filled skutterudite BaPt4Ge12, (100) face, terminated by 3 Ge (out of 4 Ge), with 4 Pt beneath and, on the other side, terminated by Ge (out of 4 Ge), with BaGe4, 4 Ge and 4 Pt beneath by r2SCAN -> mean surface energy 0.94 J/m², mean tensile surface stress averaged over directions -0.2 N/m
barium hafnium oxide BaHf2O5 (C2/m), (100) face, O-terminated, with HfO beneath, from the bulk band edges by r2SCAN -> ionization energy 5.54 eV
monoclinic ZrO2 (P2_1/c), nearest-neighbor H(i)–Sr(Zr) pair by PBE0 -> transition level above valence band (-1/-3) 4.76 eV
barium nickel fluoride BaNiF6 (R-3m) by r2SCAN+U -> nearest neighbours (Ni–F) 1.78 Å, nearest neighbours (Ba–F) 2.80 Å
galena (PbS) (Fm-3m), V(Pb), growth conditions giving the lowest defect formation energy by r2SCAN+rVV10 with HSE06 band edges -> formation energy with Fermi level at valence band top (charge 0) 0.76 eV, formation energy with Fermi level at valence band top (charge -1) 0.77 eV, formation energy with Fermi level at valence band top (charge -2) 0.77 eV
Cu2(PO4)F (C2/c), (001) face, terminated by half a layer of Cu, with OF, 2 O, Cu, O, P, P, O, Cu, 2 O, OF and 2 Cu beneath, from the bulk band edges by r2SCAN -> ionization energy 6.85 eV
copper mercury aluminum sulfide CuHg2AlS4 (I-4), Mg(Cu) by r2SCAN with HSE06 band edges -> transition level above valence band (+1/0) 1.33 eV, transition level below conduction band (+1/0) 0.01 eV
ThFe5 (P6/mmm), (10-10) surface, ending in Fe over 2 Fe by r2SCAN -> work function 4.07 eV
La2NiRhZn4 (Amm2), (100) surface, ending in half a plane of Zn over LaNi by r2SCAN -> work function 3.47 eV
PdIn (Pm-3m), dilute As solute by r2SCAN (remark: it replaces In) -> heat of solution at saturation 0.80 eV, change of volume 0.8 Å³ per solute atom
A7 P (R-3m), (0001) surface, ending in P over P by r2SCAN+rVV10 -> work function 4.56 eV; vs experiment: P (black phosphorus, Cmce): work function 4.03 eV (bulk, before Cs2CO3 deposition, in situ UPS)
SrSbF5 (Pbcm), (011) surface, ending in F over 2 F, from the bulk band edges by r2SCAN -> electron affinity 1.85 eV
potassium scandium oxide KScO2 (R-3m), (10-11) face, terminated by half a layer of K, with O beneath, from the bulk band edges by HSE06 -> ionization energy 3.82 eV
Li9Al4Sn5 intermetallic (P-3m1), (10-11) face, Sn-terminated, with Li beneath and, on the other side, Li-terminated, with Li and LiSn beneath by r2SCAN -> mean surface energy 0.54 J/m², mean tensile surface stress averaged over directions 1.7 N/m
HoPtAl intermetallic (Pnma), (100) face, Ho-terminated, with Al beneath by r2SCAN -> tensile surface stress averaged over directions 1.4 N/m
CmH2Br (R-3m) by r2SCAN+rVV10 -> layer electron affinity 3.83 eV, layer thickness between outermost nuclei 7.22 Å, layer strain when freed 0.0 %, layer spacing in the crystal 10.36 Å, shortest contact between layers 3.85 Å